Computed values

Within DFT (PBE), NbMo3S4Se4 [P3m1] is found to have a density of states within about 0.4 eV of the Fermi level of 0.208 states/eV per atom.